Calculated properties

Zr2GeO6 in C2/c
functional: r2SCAN
calculated band-gap energy: 4.6 eV

VO(NO3)3 in P21/c
functional: HSE06
calculated band-gap energy: 4.8 eV

Ga2AlAs3 in Pmn21
functional: G0W0 with spin-orbit coupling
calculated band-gap energy: 1.9 eV

Th3C4As in I-42m
functional: r²SCAN+rVV10
calculated band-gap energy: 0.0 eV

KHC2O in P1
functional: r²SCAN+rVV10
calculated band-gap energy: 0.2 eV

InBrF2 in P3221
functional: HSE06
calculated band-gap energy: 3.0 eV

LiLa2LuSi2O8F2 in P21
functional: PBE0
calculated band-gap energy: 7.4 eV

hexagonal potassium lanthanum fluoride in P-6
functional: r2SCAN
calculated band-gap energy: 7.2 eV